First-principles data

## Sr2AlNbO6 (Fm-3m), +2.25% biaxial strain in the (111) plane, other dimensions held
HSE06 results
calculated band-gap energy: 4.4 eV